{"formula": "MnPtO4", "sg": "P-1", "xc": "r²SCAN+rVV10", "E_f [eV/atom]": -1.26}